How well do first-principles methods describe perovskite PrVO3?

### Density
| source | value | notes |
|---|---|---|
| expt. | 6.759 g/cm³ | perovskite, from unit-cell volume |
| r2SCAN+rVV10 | 6.74 g/cm³ | calculated |
| HSE | 6.67 g/cm³ | calculated |
| r²SCAN | 6.67 g/cm³ | calculated |
| r2SCAN+U | 6.61 g/cm³ | calculated |